Computed values

crystal, symmetry, system, theory, remark, "relaxed ΔW_sep per F atom (bulk-to-surface E_seg, negative if embrittling) [eV]", relative change in relaxed work of separation with respect to the pure crystal [%], relaxed work of separation W_sep (both surfaces combined) [J m-2]
hexagonal Co, #194, "cleavage through a sheet of interstitial F in the (0001) plane, F coverage 4.78 atoms nm⁻² or 1 per 4 primitive 1×1 cells, no net cell charge, cleavage through a 1.98 Å interlayer gap", PBEsol, not checked against measurements, -5.09, -76.9, 1.172